Simulation summary

* near-interface Si dangling bond backed by three Si, SiO$_2$ on Si(001), 0.8 Å into Si from interface 2, E$_F$ = E$_{VBM}$(Si), H$_2$ molecule reference: r2SCAN meta-GGA (remark: one site in one model; not checked against measurements) formation energy of the defect in charge state +1 relative to the same site passivated by hydrogen 1.44 eV, formation energy of the defect in charge state 0 relative to the same site passivated by hydrogen 1.09 eV, formation energy of the defect in charge state -1 relative to the same site passivated by hydrogen 1.66 eV
* Si dangling bond (backed by three Si) near the interface of HfO2/SiO2 on Si(001) (model 2), 0.8 Å into the Si from interface 1, the upper (001) face of Si against SiO2, Fermi level at the VBM of Si, against H2 molecules: HSE06 hybrid DFT (remark: one site in one model; not checked against measurements) formation energy of the defect in charge state +1 relative to the same site passivated by hydrogen 1.13 eV, formation energy of the defect in charge state 0 relative to the same site passivated by hydrogen 1.18 eV, formation energy of the defect in charge state -1 relative to the same site passivated by hydrogen 1.99 eV
* O(Hf)2 dangling-bond defect near the a-HfO$_2$/ML-WS$_2$ interface, 1.2 Å into the amorphous HfO2 from interface 1, Fermi level at the VBM of monolayer WS2, against H2 molecules: HISS (remark: one site in one model; not checked against measurements) formation energy of the defect in charge state 0 relative to the same site passivated by hydrogen 2.85 eV, formation energy of the defect in charge state -1 relative to the same site passivated by hydrogen 3.00 eV
* near-interface dangling-bond defect on a Si atom bonded to three other Si atoms, in ZrO$_2$/SiO$_2$ on (001) silicon, 0.6 Å into the Si from interface 1, the upper (001) face of Si against SiO2, Fermi level at the VBM of Si, against H2 molecules: HISS (remark: one site in one model; not checked against measurements) formation energy of the defect in charge state +1 relative to the same site passivated by hydrogen 1.17 eV, formation energy of the defect in charge state 0 relative to the same site passivated by hydrogen 1.24 eV, formation energy of the defect in charge state -1 relative to the same site passivated by hydrogen 2.40 eV
* N dangling bond bonded to two Si, close to the interface of Si$_3$N$_4$ on (001) Si, 0.7 Å into Si from interface 1, E$_F$ = E$_{VBM}$(Si), H$_2$ molecule reference: r2SCAN meta-GGA (remark: one site in one model; not checked against measurements) formation energy of the defect in charge state +1 relative to the same site passivated by hydrogen 2.10 eV, formation energy of the defect in charge state -1 relative to the same site passivated by hydrogen 1.58 eV
* an O dangling bond (backed by one Si) near the interface of amorphous SiO2 on monolayer MoS2, 1.5 Å into the amorphous SiO2 from interface 1, Fermi level at the VBM of monolayer MoS2, against H2 molecules: HSE06+D3(BJ) (remark: one site in one model; not checked against measurements) formation energy of the defect in charge state -1 relative to the same site passivated by hydrogen 3.21 eV
* a Si dangling bond (backed by three Si) near the interface of Hf0.5Zr0.5O2/SiO2 on Si(001), 0.6 Å into the Si from interface 1, the upper (001) face of Si against SiO2, Fermi level at the VBM of Si, against H2 molecules: r2SCAN meta-GGA (remark: one site in one model; not checked against measurements) formation energy of the defect in charge state +1 relative to the same site passivated by hydrogen 1.28 eV, formation energy of the defect in charge state 0 relative to the same site passivated by hydrogen 1.12 eV, formation energy of the defect in charge state -1 relative to the same site passivated by hydrogen 1.69 eV
* near-interface Ge dangling bond backed by three Ge, GeO$_2$ on Ge(001), 1.5 Å into Ge from interface 2, E$_F$ = E$_{VBM}$(Ge), H$_2$ molecule reference: HSE06 hybrid DFT (remark: one site in one model; not checked against measurements) formation energy of the defect in charge state +1 relative to the same site passivated by hydrogen 1.31 eV, formation energy of the defect in charge state 0 relative to the same site passivated by hydrogen 0.81 eV, formation energy of the defect in charge state -1 relative to the same site passivated by hydrogen 0.83 eV
* N dangling bond (backed by two Si) near the interface of Si$_3$N$_4$ on the polar faces of Al$_{0.25}$Ga$_{0.75}$N, 3.4 Å into the amorphous Si3N4 from interface 2, the N face, (000-1), of Al0.25Ga0.75N against Si3N4, Fermi level at the VBM of Al0.25Ga0.75N, against H2 molecules: HSE06 hybrid DFT (remark: one site in one model; not checked against measurements) formation energy of the defect in charge state 0 relative to the same site passivated by hydrogen 2.15 eV, formation energy of the defect in charge state -1 relative to the same site passivated by hydrogen 4.11 eV
* near-interface Ge dangling bond with two Si and one Ge back-bonds at SiO$_2$ on strain-relaxed Si$_{0.25}$Ge$_{0.75}$(001), 0.9 Å into the Si0.25Ge0.75 from interface 1, Fermi level at the VBM of Si0.25Ge0.75, against H2 molecules: r2SCAN meta-GGA (remark: one site in one model; not checked against measurements) formation energy of the defect in charge state 0 relative to the same site passivated by hydrogen 0.95 eV, formation energy of the defect in charge state -1 relative to the same site passivated by hydrogen 0.97 eV
* SiO2 on Si0.75Ge0.25(001) strained to Si, Si dangling bond (backed by two Si and one Ge, a model of the Pb1 centre) near the interface, 1.0 Å into the Si0.75Ge0.25 from interface 1, Fermi level at the VBM of Si0.75Ge0.25, against H2 molecules: r2SCAN meta-GGA (remark: one site in one model; not checked against measurements) formation energy of the defect in charge state +1 relative to the same site passivated by hydrogen 1.34 eV, formation energy of the defect in charge state 0 relative to the same site passivated by hydrogen 1.00 eV, formation energy of the defect in charge state -1 relative to the same site passivated by hydrogen 1.56 eV
* near-interface Ge dangling bond backed by three Ge, HfO$_2$ on Ge(001), 0.6 Å into the Ge from interface 2, the lower (001) face of Ge against HfO2, Fermi level at the VBM of Ge, against H2 molecules: HSE06 hybrid DFT (remark: one site in one model; not checked against measurements) formation energy of the defect in charge state +1 relative to the same site passivated by hydrogen 1.13 eV, formation energy of the defect in charge state 0 relative to the same site passivated by hydrogen 0.84 eV, formation energy of the defect in charge state -1 relative to the same site passivated by hydrogen 0.80 eV